Simulation summary

* Ga2 Li10 S7 Se1 (Pm, no. 6), far configuration: hybrid DFT (HSE06) shortest Se–Se distance 6.290 Å